{"compound": "amorphous InGaZnO4 (cooled at 270 K/ps)", "system": "O atom (bonded to 2 In and 2 Zn; 3.03 Å from the defect) at interstitial H (charge -1; as a hydroxyl; nearest metals Ga at 2.5 Å, Ga at 2.6 Å, Zn at 2.6 Å, In at 2.7 Å and Ga at 2.8 Å)", "method": "LAK on r2SCAN geometries", "remark": "such values missed their lab check; a learned potential made the glass; it may ionize in a larger cell; metals trap two of the electrons, and in HSE06 such forms are almost never as stable as charge +1; includes a lasting rearrangement of the glass", "¹⁷O quadrupolar coupling constant C_Q [MHz]": -2.18}
{"compound": "amorphous In-Ga-Zn-O (In:Ga:Zn = 2:1:2)", "system": "O atom (bonded to 1 In, 1 Ga and 1 Zn; 3.20 Å from the defect) at an O vacancy holding one H (charge +1; as H on metal; the missing O was bonded to 2 Ga and 1 Zn; nearest metals Ga at 1.8 Å, Zn at 2.1 Å, Ga at 2.3 Å, Zn at 2.9 Å and In at 3.2 Å)", "method": "LAK on r2SCAN geometries", "remark": "such values missed their lab check; a learned potential made the glass", "¹⁷O quadrupolar coupling constant C_Q [MHz]": 3.75}
{"compound": "amorphous In-Ga-Zn-O (In:Ga:Zn = 1:1:2)", "system": "O atom (bonded to 2 In and 1 Ga at 1.84 to 2.06 Å), quenched, defect-free, sample ID 2", "method": "r²SCAN", "remark": "such values missed their lab check; a learned potential made the glass", "¹⁷O quadrupolar coupling constant C_Q [MHz]": 6.29, "quadrupolar asymmetry parameter η_Q": 0.52}
{"compound": "amorphous gallium-zinc oxide (1:5 Ga:Zn)", "system": "O atom (bonded to 4 Zn; 2.79 Å from the defect) at an O vacancy holding two H (charge 0; as two H on metals; the missing O was bonded to 4 Zn; nearest metals Zn at 1.7 Å, Zn at 1.8 Å, Zn at 2.8 Å, Zn at 2.9 Å and Zn at 3.7 Å)", "method": "HSE06 on r2SCAN geometries", "remark": "such values missed their lab check; a learned potential made the glass", "¹⁷O quadrupolar coupling constant C_Q [MHz]": 2.33}
{"compound": "amorphous In-Ga-Zn-O (In:Ga:Zn = 3:1:2)", "system": "O atom (bonded to 2 In and 1 Ga; 2.85 Å from the defect) at interstitial H (charge +1; as a hydroxyl; nearest metals Zn at 2.2 Å, Ga at 2.5 Å, Ga at 2.8 Å, Zn at 2.8 Å and In at 3.0 Å)", "method": "LAK on r2SCAN geometries", "remark": "such values missed their lab check; a learned potential made the glass", "¹⁷O quadrupolar coupling constant C_Q [MHz]": 4.00}
{"compound": "amorphous In-Ga-Zn-O (In:Ga:Zn = 4:2:3)", "system": "O atom (bonded to 2 In and 1 Ga at 1.86 to 2.13 Å), quenched, defect-free, sample ID 5", "method": "r2SCAN with semicore states", "remark": "such values missed their lab check; a learned potential made the glass", "¹⁷O quadrupolar coupling constant C_Q [MHz]": 4.93}
{"compound": "amorphous In-Ga-Zn-O (In:Ga:Zn = 1:2:1)", "system": "O atom (bonded to 2 Ga and 1 Zn; 3.74 Å from the defect) at interstitial H (charge -1; as a hydroxyl; nearest metals Zn at 2.3 Å, Zn at 2.4 Å, Ga at 2.5 Å, In at 2.7 Å and In at 3.0 Å)", "method": "HSE06 on r2SCAN geometries", "remark": "such values missed their lab check; a learned potential made the glass; metals trap two of the electrons, and in HSE06 such forms are almost never as stable as charge +1", "¹⁷O quadrupolar coupling constant C_Q [MHz]": 5.69}
{"compound": "amorphous In-Ga oxide (In:Ga = 1:5)", "system": "O atom (bonded to 1 In and 2 Ga; 3.32 Å from the defect) at an O vacancy (charge 0; the missing O was bonded to 3 Ga; nearest metals Ga at 1.5 Å, Ga at 1.8 Å, Ga at 2.1 Å, Ga at 3.2 Å and Ga at 3.5 Å)", "method": "r²SCAN", "remark": "such values missed their lab check; a learned potential made the glass", "¹⁷O quadrupolar coupling constant C_Q [MHz]": 4.73, "quadrupolar asymmetry parameter η_Q": 0.40}
{"compound": "amorphous In-Ga-Zn oxide (In:Ga:Zn = 2:3:1)", "system": "O atom (bonded to 1 In, 1 Ga and 2 Zn; 3.52 Å from the defect) at interstitial H (charge +1; as a hydroxyl; nearest metals Ga at 2.4 Å, Ga at 2.5 Å, Ga at 2.8 Å, Ga at 2.8 Å and In at 3.2 Å)", "method": "LAK on r2SCAN geometries", "remark": "such values missed their lab check; a learned potential made the glass", "¹⁷O quadrupolar coupling constant C_Q [MHz]": 3.02}
{"compound": "amorphous indium-gallium oxide (3:1 In:Ga)", "system": "O atom (bonded to 3 In and 1 Ga; to 2 In and 1 Ga without the defect; 3.61 Å from the defect) at interstitial H (charge -1; as H on metal; nearest metals In at 1.7 Å, Ga at 2.3 Å, In at 3.0 Å, Ga at 3.2 Å and Ga at 3.2 Å)", "method": "r²SCAN", "remark": "such values missed their lab check; a learned potential made the glass; the structure isn't a minimum in HSE06; usually not the lowest form at this charge; includes a lasting rearrangement of the glass", "¹⁷O quadrupolar coupling constant C_Q [MHz]": -3.04, "quadrupolar asymmetry parameter η_Q": 0.86}
{"compound": "amorphous Ga₂O₃", "system": "O atom (bonded to 3 Ga; 3.96 Å from the defect) at an O vacancy holding two H (charge +2; as one H on metal and a hydroxyl; the missing O was bonded to 4 Ga; nearest metals Ga at 1.8 Å, Ga at 2.1 Å, Ga at 2.2 Å, Ga at 2.4 Å and Ga at 3.3 Å)", "method": "r²SCAN", "remark": "such values missed their lab check; a learned potential made the glass", "¹⁷O quadrupolar coupling constant C_Q [MHz]": 5.13, "quadrupolar asymmetry parameter η_Q": 0.29}
{"compound": "amorphous In-Ga-Zn-O (In:Ga:Zn = 3:1:1)", "system": "O atom (bonded to 1 In and 2 Ga; 3.27 Å from the defect) at an O vacancy holding one H (charge -1; as H on metal; the missing O was bonded to 3 In and 1 Ga; nearest metals Ga at 1.4 Å, In at 2.0 Å, In at 2.5 Å, In at 3.6 Å and Ga at 3.9 Å)", "method": "HSE06 on r2SCAN geometries", "remark": "such values missed their lab check; a learned potential made the glass; metals trap two of the electrons, and in HSE06 such forms are almost never as stable as charge +1", "¹⁷O quadrupolar coupling constant C_Q [MHz]": 6.32}
{"compound": "amorphous In-Ga-Zn oxide (In:Ga:Zn = 1:3:2)", "system": "O atom (bonded to 1 In, 1 Ga and 2 Zn; 3.79 Å from the defect) at an O vacancy holding two H (charge +2; as one H on metal and a hydroxyl; the missing O was bonded to 1 Ga and 3 Zn; nearest metals Ga at 1.7 Å, Zn at 2.1 Å, Zn at 2.2 Å, Zn at 2.7 Å and Ga at 3.0 Å)", "method": "HSE06 on r2SCAN geometries", "remark": "such values missed their lab check; a learned potential made the glass; includes a lasting rearrangement of the glass", "¹⁷O quadrupolar coupling constant C_Q [MHz]": -1.56}
{"compound": "amorphous In-Ga-Zn-O (In:Ga:Zn = 2:1:1)", "system": "O atom (bonded to 1 In, 1 Ga and 2 Zn; 3.67 Å from the defect) at an O vacancy holding one H (charge -1; as H on metal; the missing O was bonded to 1 Ga and 2 Zn; nearest metals Zn at 1.6 Å, Ga at 1.6 Å, Zn at 2.2 Å, Zn at 2.6 Å and In at 3.3 Å)", "method": "r²SCAN", "remark": "such values missed their lab check; a learned potential made the glass; the structure isn't a minimum in HSE06; it may ionize in a larger cell; metals trap two of the electrons, and in HSE06 such forms are almost never as stable as charge +1", "¹⁷O quadrupolar coupling constant C_Q [MHz]": -3.51, "quadrupolar asymmetry parameter η_Q": 0.48}
{"compound": "amorphous indium-zinc oxide (1:1 In:Zn)", "system": "O atom (bonded to 3 In and 1 Zn; 3.67 Å from the defect) at an O vacancy holding one H (charge -1; as H on metal; the missing O was bonded to 1 In and 3 Zn; nearest metals Zn at 1.8 Å, Zn at 2.1 Å, In at 2.2 Å, Zn at 2.4 Å and Zn at 3.3 Å)", "method": "r²SCAN", "remark": "such values missed their lab check; a learned potential made the glass; it may ionize in a larger cell; metals trap two of the electrons, and in HSE06 such forms are almost never as stable as charge +1", "¹⁷O quadrupolar coupling constant C_Q [MHz]": 2.68, "quadrupolar asymmetry parameter η_Q": 0.75}
{"compound": "amorphous In-Ga-Zn-O (In:Ga:Zn = 4:1:1)", "system": "O atom (bonded to 3 In and 1 Ga; 2.87 Å from the defect) at an O vacancy holding one H (charge -1; as H on metal; the missing O was bonded to 3 In and 1 Ga; nearest metals In at 1.6 Å, In at 1.7 Å, In at 2.5 Å, In at 3.3 Å and In at 3.4 Å)", "method": "HSE06 on r2SCAN geometries", "remark": "such values missed their lab check; a learned potential made the glass; it may ionize in a larger cell; metals trap two of the electrons, and in HSE06 such forms are almost never as stable as charge +1", "¹⁷O quadrupolar coupling constant C_Q [MHz]": -1.93}
{"compound": "amorphous gallium-zinc oxide (2:1 Ga:Zn)", "system": "O atom (bonded to 3 Ga; 2.47 Å from the defect) at interstitial H (charge -1; as H on metal; nearest metals Ga at 1.6 Å, Ga at 1.9 Å, Ga at 2.6 Å, Zn at 2.7 Å and Zn at 3.2 Å)", "method": "LAK on r2SCAN geometries", "remark": "such values missed their lab check; a learned potential made the glass; usually not the lowest form at this charge", "¹⁷O quadrupolar coupling constant C_Q [MHz]": 5.22}
{"compound": "amorphous indium-gallium oxide (1:2 In:Ga)", "system": "O atom (bonded to 1 In and 2 Ga at 1.85 to 2.28 Å), quenched, defect-free, sample ID 1", "method": "HSE06 on r2SCAN geometries", "remark": "such values missed their lab check; a learned potential made the glass", "¹⁷O quadrupolar coupling constant C_Q [MHz]": 4.52}
{"compound": "amorphous In-Zn oxide (In:Zn = 1:3)", "system": "O atom (bonded to 2 In and 2 Zn at 2.07 to 2.24 Å), defect-free, quenched sample 2", "method": "r2SCAN with semicore states", "remark": "such values missed their lab check; a learned potential made the glass", "¹⁷O quadrupolar coupling constant C_Q [MHz]": -1.90}
{"compound": "amorphous indium-zinc oxide (5:1 In:Zn)", "system": "O atom (bonded to 3 In and 1 Zn; 2.85 Å from the defect) at an O vacancy holding one H (charge +1; as H on metal; the missing O was bonded to 3 In and 1 Zn; nearest metals In at 2.0 Å, Zn at 2.5 Å, In at 2.6 Å, In at 2.8 Å and In at 3.0 Å)", "method": "HSE06 on r2SCAN geometries", "remark": "such values missed their lab check; a learned potential made the glass", "¹⁷O quadrupolar coupling constant C_Q [MHz]": 1.09}
{"compound": "amorphous In-Ga-Zn oxide (In:Ga:Zn = 5:1:3)", "system": "O atom (bonded to 3 In at 2.11 to 2.19 Å), defect-free, quenched sample 3", "method": "r²SCAN", "remark": "such values missed their lab check; a learned potential made the glass; the sign means little, as η is near 1", "¹⁷O quadrupolar coupling constant C_Q [MHz]": -3.12, "quadrupolar asymmetry parameter η_Q": 0.98}
{"compound": "amorphous In₂O₃", "system": "O atom (bonded to 4 In; 3.30 Å from the defect) at an O vacancy holding one H (charge -1; as H on metal; the missing O was bonded to 3 In; nearest metals In at 1.8 Å, In at 1.9 Å, In at 2.2 Å, In at 3.5 Å and In at 3.5 Å)", "method": "LAK on r2SCAN geometries", "remark": "such values missed their lab check; a learned potential made the glass; it may ionize in a larger cell; metals trap two of the electrons, and in HSE06 such forms are almost never as stable as charge +1", "¹⁷O quadrupolar coupling constant C_Q [MHz]": 2.34}
{"compound": "amorphous In-Ga-Zn-O (In:Ga:Zn = 10:1:1)", "system": "O atom (bonded to 3 In and 1 Zn; to 3 In without the defect; 2.09 Å from the defect) at an O vacancy holding two H (charge 0; as two H on metals; the missing O was bonded to 3 In and 1 Zn; nearest metals In at 2.1 Å, In at 2.2 Å, Zn at 2.3 Å, In at 3.1 Å and In at 3.2 Å)", "method": "LAK on r2SCAN geometries", "remark": "such values missed their lab check; a learned potential made the glass", "¹⁷O quadrupolar coupling constant C_Q [MHz]": 1.98}
{"compound": "amorphous In-Ga-Zn-O (In:Ga:Zn = 2:2:1)", "system": "O atom (bonded to 1 In and 2 Ga at 1.84 to 2.24 Å), quenched, defect-free, sample ID 8", "method": "r²SCAN", "remark": "such values missed their lab check; a learned potential made the glass", "¹⁷O quadrupolar coupling constant C_Q [MHz]": -4.73, "quadrupolar asymmetry parameter η_Q": 0.59}
{"compound": "amorphous In-Ga-Zn-O (In:Ga:Zn = 5:1:6)", "system": "O atom (bonded to 4 In; to 3 In and 1 Ga without the defect; 3.74 Å from the defect) at an O vacancy holding one H (charge -1; as H on metal; the missing O was bonded to 1 In, 1 Ga and 2 Zn; nearest metals Zn at 2.0 Å, In at 2.1 Å, Zn at 2.3 Å, Ga at 2.4 Å and Zn at 2.9 Å)", "method": "HSE06 on r2SCAN geometries", "remark": "such values missed their lab check; a learned potential made the glass; it may ionize in a larger cell; metals trap two of the electrons, and in HSE06 such forms are almost never as stable as charge +1", "¹⁷O quadrupolar coupling constant C_Q [MHz]": -2.12}
{"compound": "amorphous indium-zinc oxide (1:2 In:Zn)", "system": "O atom (bonded to 1 In and 3 Zn; 2.74 Å from the defect) at an O vacancy (charge +2; the missing O was bonded to 2 In and 2 Zn; nearest metals In at 2.2 Å, Zn at 2.3 Å, Zn at 2.4 Å, In at 2.6 Å and Zn at 3.4 Å)", "method": "HSE06 on r2SCAN geometries", "remark": "such values missed their lab check; a learned potential made the glass; includes a lasting rearrangement of the glass", "¹⁷O quadrupolar coupling constant C_Q [MHz]": -2.96}
{"compound": "amorphous gallium-zinc oxide (1:2 Ga:Zn)", "system": "O atom (bonded to 2 Ga and 1 Zn; 2.01 Å from the defect) at interstitial H (charge +1; as a hydroxyl; nearest metals Zn at 2.5 Å, Zn at 2.7 Å, Zn at 2.8 Å, Ga at 2.8 Å and Ga at 3.1 Å)", "method": "HSE06 on r2SCAN geometries", "remark": "such values missed their lab check; a learned potential made the glass; includes a lasting rearrangement of the glass", "¹⁷O quadrupolar coupling constant C_Q [MHz]": 4.08}
{"compound": "amorphous indium-zinc oxide (2:1 In:Zn)", "system": "O atom (bonded to 3 In and 1 Zn; 3.87 Å from the defect) at interstitial H (charge +1; as a hydroxyl; nearest metals Zn at 2.4 Å, In at 2.7 Å, In at 2.7 Å, Zn at 2.8 Å and In at 2.9 Å)", "method": "LAK on r2SCAN geometries", "remark": "such values missed their lab check; a learned potential made the glass; includes a lasting rearrangement of the glass", "¹⁷O quadrupolar coupling constant C_Q [MHz]": 2.43}
{"compound": "amorphous indium-gallium oxide (1:1 In:Ga)", "system": "O atom (bonded to 2 In and 1 Ga; to 3 In and 1 Ga without the defect; 2.85 Å from the defect) at interstitial H (charge -1; as a hydroxyl; nearest metals Ga at 2.5 Å, In at 2.6 Å, In at 2.8 Å, In at 2.9 Å and In at 3.0 Å)", "method": "LAK on r2SCAN geometries", "remark": "such values missed their lab check; a learned potential made the glass; metals trap two of the electrons, and in HSE06 such forms are almost never as stable as charge +1; includes a lasting rearrangement of the glass", "¹⁷O quadrupolar coupling constant C_Q [MHz]": 5.14}
{"compound": "amorphous In-Ga-Zn oxide (In:Ga:Zn = 1:4:1)", "system": "O atom (bonded to 3 Ga; 2.68 Å from the defect) at interstitial H (charge -1; as H on metal; nearest metals Ga at 1.6 Å, Ga at 1.7 Å, Ga at 2.9 Å, Ga at 3.1 Å and Ga at 3.2 Å)", "method": "HSE06 on r2SCAN geometries", "remark": "such values missed their lab check; a learned potential made the glass; usually not the lowest form at this charge", "¹⁷O quadrupolar coupling constant C_Q [MHz]": 5.08}
{"compound": "amorphous Ga-Zn oxide (Ga:Zn = 1:1)", "system": "O atom (bonded to 2 Ga and 1 Zn at 1.84 to 2.12 Å), defect-free, quenched sample 2", "method": "r²SCAN", "remark": "such values missed their lab check; a learned potential made the glass", "¹⁷O quadrupolar coupling constant C_Q [MHz]": 5.78, "quadrupolar asymmetry parameter η_Q": 0.55}